r²SCAN gives BaCu₆As₂ (P4/mmm, tetragonal) a ΔE_f of -0.33 eV per atom.

r²SCAN+U gives NiFe₂F₇ (C2, monoclinic) a ΔE_f of -2.44 eV per atom.

r²SCAN+U gives Cs₂Ta₂VO₈ (P4bm, tetragonal) a ΔE_f of -2.68 eV per atom.

r²SCAN+rVV10 predicts that K₃La₃Te₂S₄ (P3̄m1, trigonal) has a ΔE_f of -2.03 eV per atom.